1. Hf2MgNi2 (space group P4/mbm), (100) slab, 7.2 Å thick: vdW-DF-cx vacuum work function 4.08 eV
2. NpAsTe (space group P4/nmm), (100) surface, 4.1 Å film: DFT-PBEsol vacuum work function 4.74 eV
3. Hf2TaNbGe2 (space group Immm), (001) surface, 22.0 Å film: N12 vacuum work function 2.94 eV
4. L12 Pd3Y (space group Pm-3m), (111) slab, 4.7 Å thick: DFT-r2SCAN (remark: doubtful) vacuum work function 3.93 eV
5. MnRuSnTi (space group F-43m), (110) slab, 4.3 Å thick: DFT-PBEsol (remark: doubtful) vacuum work function 4.18 eV
6. NiCuAl2 (space group Fm-3m), (110) surface, 8.2 Å film: DFT-HSE06 vacuum work function 4.79 eV
7. Al3Ti2Zn (space group Cmmm), (100) slab, 3.8 Å thick: DFT (LDA) vacuum work function 3.79 eV
8. AsU (space group Pm-3m), (110) slab, 9.8 Å thick: DFT-HSE06 vacuum work function 3.79 eV
9. Y2SnTe4 (space group C2/m), (001) surface, 6.8 Å film: DFT-r2SCAN vacuum work function 5.52 eV
10. HfZr2TiN4 (space group P4mm), (110) surface, 11.2 Å film: DFT-HSE06 vacuum work function 2.15 eV
11. AgBiSr2 (space group Fm-3m), (110) slab, 14.0 Å thick: r2SCAN+D4 vacuum work function 2.93 eV
12. CuLa3 (space group Pnma), (100) slab, 10.5 Å thick: DFT-r2SCAN vacuum work function 2.94 eV